DFT results

ordered In0.25Ga0.375Al0.375N (space group Pm, No. 6), under biaxial strain of +0.5% in the (100) plane
functional: PET-OMAD-S (machine-learned potential)
strain energy: 0.505 meV/atom
mean biaxial stress (tension positive): 1.384 GPa

CsCdSb (cesium cadmium antimonide) (space group P4/nmm, No. 129)
functional: PET-OMAD-S (machine-learned potential)
bulk elastic modulus: 18 GPa

ordered PbTe0.5S0.5 (space group R-3m, No. 166), under biaxial strain of +3% in the (0001) plane
functional: r²SCAN
softest optical mode frequency at q = 0 (negative if unstable): -53.19 cm⁻¹

InBCO, sheet
functional: SevenNet-l3i5 (machine-learned potential)
softest optical mode frequency at q = 0 (negative if unstable): 52.71 cm⁻¹